Relaxed structures from a DFT study of Si on Al's site at the As core of the 90° Shockley partial in AlAs (F-43m)

They can include metastable forms and reference structures, such as a clean host or a free molecule. Learned potentials proposed many of the starting structures, and made any amorphous part.

The defect in the dipole's cell (Al287As288Si, charge -2, net moment 1 μB), relaxed in r2SCAN:
576
Lattice="19.6482 -19.728 0.0167 22.0094 19.728 -0.0284 0 0 16.0645" pbc="T T T"
As 20.445 -16.856 0.042
Al 22.74 -16.028 0.034
As 15.678 -13.574 0.034
As 22.635 -13.567 0.02
Al 18.002 -12.745 0.029
As 10.992 -10.278 0.034
As 17.976 -10.277 0.018
Al 20.298 -9.454 0.011
Al 13.325 -9.436 0.013
As 20.336 -6.99 0.005
Al 29.498 -6.266 -0.001
Al 15.715 -6.151 0.005
Al 8.613 -6.131 0.028
As 29.546 -3.845 -0.004
As 8.521 -3.674 0.032
Al 3.822 -2.868 0.033
Al 18.208 -2.868 -0.003
As 38.228 -0.412 0.032
Al 30.668 3.588 0.044
Al 37.783 3.681 0.03
Al 16.693 3.765 -0.008
As 30.663 6.09 0.021
As 16.757 6.208 -0.005
As 23.641 6.17 -0.008
Al 19.053 7.014 -0.008
Al 25.978 6.976 -0.004
Al 32.997 6.952 0.018
As 26.004 9.444 0.001
As 19.065 9.468 0
Al 14.453 10.233 0.007
Al 21.37 10.285 -0.001
Al 28.333 10.269 0.012
As 14.415 12.68 0.03
As 21.325 12.742 0.005
As 28.302 12.737 0.004
Al 16.687 13.53 0.034
Al 23.635 13.564 0.003
As 23.52 16.021 0.005
Al 18.867 16.873 0.04
As 36.213 -3.716 0.097
Al 31.798 -2.934 0.064
As 31.542 -0.578 0.098
As 3.473 -0.42 0.103
Al 35.851 0.32 0.103
Al 1.143 0.418 0.06
Al 7.941 0.4 0.05
As 35.466 2.798 0.056
Al 13.979 0.618 0.251
Al 11.657 0.607 1.365
As 12.259 -3.581 1.867
Al 24.375 0.416 1.915
As 10.975 2.933 1.925
Al 19.294 -16.02 2.049
As 19.178 -13.561 2.034
As 26.075 -13.524 1.996
Al 14.477 -12.775 2.042
Al 21.487 -12.741 2.026
As 14.476 -10.286 2.028
As 21.449 -10.281 2.017
As 28.348 -10.271 1.989
Al 16.81 -9.453 2.027
Al 23.755 -9.452 2.011
Al 30.666 -9.507 1.998
Al 9.832 -9.411 2.044
As 30.658 -7.073 1.992
As 16.853 -6.981 2.026
As 23.778 -6.997 2.004
As 9.842 -6.914 2.034
Al 19.19 -6.161 2.014
Al 26.088 -6.188 1.993
Al 12.192 -6.067 1.963
As 5.037 -3.676 2.048
As 19.326 -3.697 2.015
As 26.175 -3.734 1.984
Al 21.668 -2.859 1.992
Al 28.48 -2.926 1.973
Al 14.701 -2.818 1.988
As 28.757 -0.476 1.962
As 22.013 -0.408 1.98
Al 17.543 0.413 2.027
Al 39.35 0.426 2.029
As 4.239 2.868 2.021
As 17.771 2.875 2
As 24.703 2.87 1.978
Al 20.075 3.711 1.999
Al 27.084 3.651 1.975
Al 6.499 3.755 1.975
Al 13.241 3.797 1.968
As 27.15 6.132 1.996
As 34.155 6.065 2.024
As 13.301 6.233 1.997
As 20.179 6.174 2.002
Al 29.5 6.942 2.031
Al 8.724 7.017 1.957
Al 15.606 6.998 2.003
Al 22.494 6.999 2.001
As 15.61 9.443 2.011
As 29.519 9.435 2.019
As 22.524 9.462 2.008
Al 17.905 10.264 2.01
Al 24.845 10.284 2.009
As 17.866 12.72 2.018
As 24.813 12.75 2.014
Al 20.16 13.553 2.014
Al 27.136 13.587 2.016
As 20.044 16.007 2.016
Al 22.333 16.852 2.011
As 22.022 19.305 2.019
As 16.989 -16.849 2.054
Al 32.942 -6.236 2.061
As 32.933 -3.764 2.111
Si 35.128 -2.865 2.071
Al 7.362 -2.797 2.075
As 34.682 -0.559 2.084
As 15.271 -0.423 2.063
Al 4.667 0.423 2.084
As 31.786 2.739 2.097
Al 34.207 3.554 2.051
As 7.044 -0.346 2.195
Al 31.111 0.331 2.237
As 11.798 -0.391 3.68
As 29.527 -3.917 3.943
Al 11.203 -2.763 3.937
Al 27.663 0.396 3.91
Al 22.75 -16.027 4.048
As 15.686 -13.572 4.046
As 22.636 -13.569 4.033
Al 18.007 -12.745 4.041
Al 24.934 -12.743 4.019
As 10.992 -10.286 4.046
As 17.98 -10.28 4.031
As 24.889 -10.291 4.014
Al 20.3 -9.458 4.024
Al 27.194 -9.491 4
Al 13.316 -9.41 4.027
As 27.19 -7.053 3.998
As 20.337 -6.996 4.018
As 13.336 -6.917 4.003
Al 29.507 -6.329 3.997
Al 22.652 -6.163 4.01
Al 15.695 -6.126 4.032
Al 8.687 -6.015 4.046
As 15.799 -3.658 4.038
As 22.773 -3.705 4.002
As 36.244 -3.723 4.01
Al 3.796 -2.875 4.047
Al 18.182 -2.851 4.019
Al 25.093 -2.882 3.988
As 3.46 -0.422 4.042
As 25.359 -0.427 3.981
Al 35.935 0.344 3.968
Al 1.137 0.419 4.042
Al 14.094 0.392 4.037
Al 20.91 0.425 4.016
As 28.214 2.824 4.015
As 35.485 2.808 4.031
As 14.33 2.866 3.962
As 21.212 2.88 4.003
As 7.573 3.011 4.009
Al 16.627 3.694 4
Al 23.548 3.706 3.989
Al 37.796 3.687 4.026
Al 9.873 3.783 3.956
As 9.865 6.229 3.959
As 16.724 6.155 4.009
As 23.654 6.173 4.003
Al 32.996 6.943 4.03
Al 12.162 7.018 4
Al 19.027 6.985 4.01
Al 25.99 6.99 4.001
As 19.05 9.445 4.017
As 12.153 9.453 4.004
As 26.027 9.466 4.012
Al 14.459 10.233 4.019
Al 21.357 10.273 4.016
Al 28.36 10.31 4.02
As 14.429 12.673 4.038
As 21.314 12.732 4.023
As 28.363 12.8 4.018
Al 16.7 13.526 4.011
Al 23.623 13.557 4.02
As 23.5 16.015 4.022
Al 18.893 16.872 4.008
As 20.451 -16.854 4.056
As 8.718 -3.498 4.053
As 18.569 -0.407 4.075
As 38.287 -0.412 4.052
Al 30.641 3.589 4.09
As 30.653 6.087 4.059
Al 31.741 -3.004 4.165
Al 8.059 0.612 4.286
As 31.23 -0.602 4.597
Al 10.378 0.603 5.392
As 28.934 -0.623 5.729
Al 28.498 -3.037 5.949
As 10.989 2.937 5.942
As 26.069 -13.527 6.042
Al 21.485 -12.744 6.043
As 14.492 -10.258 6.032
As 21.447 -10.283 6.034
As 28.34 -10.28 6.01
Al 23.754 -9.456 6.02
Al 30.65 -9.501 6.029
Al 16.824 -9.445 6.037
As 30.639 -7.068 6.028
As 16.865 -6.981 6.027
As 23.776 -7.002 6.016
Al 19.198 -6.161 6.026
Al 26.089 -6.208 6.008
Al 12.189 -6.066 6.032
As 26.175 -3.758 5.99
As 5.011 -3.706 6.045
As 19.331 -3.703 6.018
As 12.249 -3.577 6.031
Al 21.668 -2.865 6.013
Al 7.325 -2.814 6.045
As 22.008 -0.415 6.022
As 34.875 -0.426 6.011
Al 24.322 0.439 5.997
As 4.225 2.872 6.046
As 17.747 2.871 6.013
As 24.68 2.888 6.008
Al 13.275 3.73 5.98
Al 20.064 3.7 6.008
Al 27.044 3.698 5.996
Al 6.496 3.752 6.042
As 34.206 6.141 6.037
As 13.297 6.183 5.995
As 20.173 6.166 6.016
As 27.136 6.165 6.019
Al 8.721 7.005 5.978
Al 15.596 6.988 6.016
Al 22.491 6.989 6.012
Al 29.487 6.968 6.045
As 15.605 9.438 6.027
As 22.518 9.453 6.022
As 29.514 9.454 6.034
Al 17.898 10.274 6.019
Al 24.84 10.272 6.021
As 17.855 12.734 6.025
As 24.801 12.735 6.025
Al 20.153 13.562 6.029
Al 27.122 13.566 6.021
As 20.023 16.017 6.028
Al 22.321 16.856 6.03
As 22.065 19.316 6.045
As 16.975 -16.847 6.072
Al 19.286 -16.024 6.065
As 19.174 -13.563 6.052
Al 14.514 -12.734 6.051
Al 9.833 -9.414 6.052
As 9.842 -6.917 6.051
Al 32.937 -6.279 6.071
As 32.899 -3.852 6.111
Al 35.097 -2.875 6.058
Al 14.662 -2.794 6.066
As 6.762 -0.414 6.115
Al 4.49 0.41 6.087
Al 17.374 0.423 6.069
Al 39.376 0.431 6.063
As 31.955 2.834 6.108
Al 34.301 3.663 6.054
As 14.99 -0.347 6.186
Al 32.57 0.433 6.336
As 10.23 -0.408 7.689
Al 27.943 0.403 7.847
Al 10.838 -2.789 7.947
As 25.543 -0.417 7.925
Al 24.925 -12.706 8.037
As 24.893 -10.259 8.031
Al 20.302 -9.451 8.043
Al 27.203 -9.467 8.018
Al 13.325 -9.435 8.045
As 13.366 -6.959 8.018
As 20.339 -6.987 8.037
As 27.212 -7.021 8.019
Al 15.715 -6.15 8.038
Al 22.66 -6.159 8.026
Al 29.52 -6.24 8.032
As 29.561 -3.799 8.007
As 15.848 -3.692 8.031
As 22.794 -3.696 8.016
As 36.255 -3.747 8.048
Al 18.207 -2.867 8.031
Al 25.124 -2.864 7.994
As 18.572 -0.423 8.025
Al 20.889 0.429 8.013
As 28.253 2.849 7.974
As 7.636 2.875 8.023
As 21.196 2.883 8.022
As 14.411 3.017 8.014
Al 23.532 3.713 8.016
Al 9.889 3.766 7.956
Al 16.692 3.768 8.024
As 9.859 6.209 7.981
As 16.755 6.212 8.026
As 23.638 6.175 8.027
Al 12.165 6.986 8.004
Al 19.05 7.021 8.024
Al 25.974 6.983 8.031
Al 33.001 6.952 8.047
As 12.157 9.424 8.008
As 26.001 9.45 8.036
As 19.059 9.477 8.031
Al 14.456 10.234 8.039
Al 21.366 10.289 8.031
Al 28.331 10.272 8.044
As 21.318 12.747 8.038
As 28.3 12.74 8.037
Al 16.701 13.536 8.038
Al 23.629 13.565 8.036
As 23.51 16.022 8.037
Al 18.87 16.854 8.045
As 20.446 -16.855 8.076
Al 22.74 -16.026 8.067
As 15.684 -13.562 8.066
As 22.638 -13.564 8.052
Al 18.007 -12.738 8.061
As 10.993 -10.278 8.064
As 17.98 -10.272 8.05
Al 8.612 -6.131 8.061
As 8.519 -3.673 8.065
Al 31.854 -3.007 8.15
Al 3.815 -2.87 8.066
As 3.475 -0.42 8.138
As 38.259 -0.42 8.055
Al 1.148 0.418 8.101
Al 7.94 0.399 8.083
Al 35.904 0.357 8.087
As 35.482 2.823 8.071
Al 30.659 3.617 8.078
Al 37.796 3.696 8.058
As 30.659 6.108 8.051
As 14.424 12.675 8.069
Al 13.979 0.618 8.284
As 32.252 -0.64 8.474
Al 11.657 0.606 9.398
As 12.259 -3.58 9.899
As 28.779 -0.476 9.919
As 26.071 -13.528 10.028
As 21.451 -10.279 10.049
As 28.339 -10.279 10.022
Al 30.655 -9.519 10.029
Al 23.757 -9.45 10.042
As 30.644 -7.092 10.025
As 23.783 -6.994 10.035
Al 19.193 -6.159 10.046
Al 26.093 -6.185 10.024
Al 12.192 -6.066 9.995
As 19.331 -3.695 10.046
As 26.183 -3.727 10.011
Al 21.675 -2.858 10.024
Al 28.493 -2.932 10.006
Al 14.701 -2.817 10.022
As 34.737 -0.507 10.033
As 22.02 -0.407 10.01
Al 24.381 0.421 9.953
As 10.975 2.933 9.957
As 17.771 2.878 10.033
As 24.702 2.874 10.01
Al 20.073 3.718 10.035
Al 27.079 3.661 10.013
Al 6.496 3.752 10.008
Al 13.241 3.797 10.001
As 27.149 6.139 10.029
As 13.301 6.232 10.03
As 20.176 6.181 10.037
Al 8.719 7.01 9.989
Al 15.606 7 10.036
Al 22.491 7.003 10.037
As 15.61 9.443 10.046
As 22.519 9.467 10.043
Al 17.9 10.28 10.044
Al 24.841 10.287 10.045
As 24.807 12.752 10.049
Al 20.147 13.561 10.048
Al 22.319 16.85 10.046
As 16.986 -16.848 10.087
Al 19.292 -16.021 10.082
As 19.179 -13.56 10.067
Al 14.479 -12.772 10.074
Al 21.488 -12.739 10.058
As 14.477 -10.284 10.06
Al 16.812 -9.451 10.059
Al 9.834 -9.411 10.075
As 16.855 -6.979 10.058
As 9.843 -6.914 10.066
Al 32.928 -6.269 10.109
As 5.03 -3.676 10.083
Al 35.139 -2.904 10.085
Al 7.358 -2.798 10.109
As 15.27 -0.421 10.097
Al 4.665 0.421 10.12
Al 17.542 0.415 10.062
Al 39.343 0.423 10.068
As 31.774 2.762 10.12
As 4.236 2.866 10.055
Al 34.212 3.552 10.075
As 34.156 6.065 10.054
Al 29.497 6.953 10.065
As 29.518 9.443 10.051
As 17.853 12.733 10.053
Al 27.131 13.587 10.05
As 20.029 16.014 10.053
As 22.017 19.304 10.056
As 32.901 -3.845 10.177
As 7.042 -0.347 10.229
Al 31.065 0.37 10.292
As 11.797 -0.391 11.712
Al 27.71 0.386 11.914
As 24.886 -10.293 12.047
Al 27.189 -9.493 12.033
As 27.183 -7.055 12.032
As 20.34 -6.994 12.049
As 13.338 -6.915 12.035
Al 29.498 -6.327 12.026
Al 22.656 -6.161 12.041
As 29.498 -3.915 11.995
As 22.782 -3.703 12.033
Al 25.105 -2.879 12.022
Al 11.203 -2.763 11.969
As 25.391 -0.425 12.002
Al 20.919 0.425 12.05
Al 35.872 0.39 12.015
As 28.223 2.822 12.039
As 14.33 2.866 11.995
As 21.214 2.881 12.035
As 7.573 3.009 12.041
Al 16.626 3.695 12.033
Al 23.552 3.704 12.026
Al 9.873 3.782 11.988
As 9.864 6.226 11.99
As 16.724 6.157 12.043
As 23.655 6.172 12.036
Al 12.161 7.016 12.032
Al 19.023 6.994 12.045
Al 25.991 6.988 12.039
As 12.152 9.45 12.034
As 26.027 9.465 12.045
As 20.448 -16.855 12.091
Al 22.747 -16.029 12.081
As 15.688 -13.565 12.078
As 22.634 -13.571 12.066
Al 18.009 -12.741 12.072
Al 24.931 -12.745 12.052
As 10.995 -10.285 12.078
As 17.982 -10.277 12.063
Al 20.302 -9.455 12.056
Al 13.318 -9.408 12.06
Al 15.697 -6.125 12.064
Al 8.686 -6.016 12.078
As 15.802 -3.656 12.07
As 36.263 -3.739 12.116
As 8.717 -3.499 12.085
Al 3.787 -2.876 12.083
Al 18.186 -2.85 12.051
As 3.453 -0.423 12.078
As 18.575 -0.406 12.106
As 38.235 -0.415 12.069
Al 1.129 0.417 12.079
Al 14.093 0.392 12.071
As 35.482 2.845 12.076
Al 30.642 3.61 12.121
Al 37.8 3.696 12.06
As 30.653 6.102 12.089
Al 33 6.944 12.063
As 19.043 9.456 12.054
Al 14.46 10.229 12.057
Al 21.351 10.279 12.052
Al 28.36 10.31 12.055
As 14.436 12.661 12.083
As 21.304 12.739 12.059
As 28.362 12.8 12.05
Al 16.703 13.542 12.07
Al 23.615 13.56 12.056
As 23.488 16.017 12.061
Al 18.874 16.861 12.065
Al 31.723 -3.02 12.166
Al 8.059 0.611 12.319
As 31.237 -0.608 12.564
Al 10.378 0.603 13.425
As 28.926 -0.624 13.766
As 28.338 -10.282 14.041
As 23.771 -7.004 14.049
Al 26.083 -6.207 14.041
As 26.167 -3.757 14.033
As 19.335 -3.702 14.049
Al 28.492 -3.036 14.009
Al 21.674 -2.864 14.044
Al 24.351 0.428 14.034
As 10.989 2.938 13.975
As 17.748 2.871 14.045
As 24.689 2.88 14.039
Al 13.275 3.731 14.012
Al 20.066 3.699 14.039
Al 27.058 3.679 14.036
As 13.297 6.183 14.028
As 20.174 6.165 14.046
Al 8.72 7.003 14.009
Al 22.492 6.988 14.044
As 16.968 -16.85 14.107
Al 19.281 -16.028 14.098
As 19.171 -13.566 14.084
As 26.067 -13.529 14.074
Al 14.516 -12.731 14.085
Al 21.482 -12.747 14.076
As 14.494 -10.256 14.065
As 21.444 -10.286 14.067
Al 23.75 -9.458 14.053
Al 30.647 -9.502 14.056
Al 9.834 -9.415 14.085
Al 16.826 -9.443 14.07
As 30.63 -7.072 14.058
As 16.867 -6.98 14.059
As 9.843 -6.918 14.082
Al 32.924 -6.27 14.094
Al 19.2 -6.16 14.057
Al 12.19 -6.066 14.064
As 32.874 -3.845 14.141
As 5.011 -3.707 14.075
As 12.25 -3.577 14.062
Al 35.074 -2.88 14.097
Al 7.325 -2.814 14.076
Al 14.663 -2.794 14.097
As 6.763 -0.414 14.148
As 22.027 -0.416 14.05
As 34.856 -0.433 14.062
Al 4.491 0.41 14.118
Al 17.377 0.422 14.1
Al 39.337 0.424 14.082
As 31.961 2.845 14.119
As 4.225 2.871 14.078
Al 34.294 3.674 14.099
Al 6.496 3.751 14.074
As 34.208 6.15 14.076
As 27.142 6.152 14.052
Al 15.596 6.986 14.051
Al 29.49 6.964 14.085
As 15.606 9.435 14.065
As 22.519 9.452 14.052
As 29.515 9.45 14.068
Al 17.896 10.278 14.066
Al 24.84 10.271 14.054
As 17.851 12.739 14.084
As 24.802 12.734 14.056
Al 20.148 13.566 14.072
Al 27.122 13.565 14.054
As 20.015 16.022 14.087
Al 22.315 16.858 14.076
As 22.039 19.317 14.076
As 14.992 -0.347 14.218
Al 32.565 0.439 14.308
As 10.23 -0.409 15.721
Al 28.001 0.362 15.896
Al 27.196 -9.478 16.05
Al 25.116 -2.856 16.034
Al 10.84 -2.79 15.978
As 25.557 -0.419 15.973
Al 20.897 0.425 16.039
As 28.267 2.825 16.013
As 14.411 3.017 16.046
Al 23.538 3.707 16.046
Al 9.89 3.768 15.989
As 9.86 6.211 16.014
Al 12.165 6.988 16.036
As 12.155 9.427 16.039
Al 24.922 -12.71 16.069
As 24.887 -10.266 16.064
As 13.366 -6.959 16.051
As 27.194 -7.038 16.053
Al 22.657 -6.16 16.06
As 15.848 -3.693 16.062
As 22.789 -3.698 16.052
As 18.577 -0.424 16.054
As 7.636 2.876 16.054
As 21.2 2.88 16.051
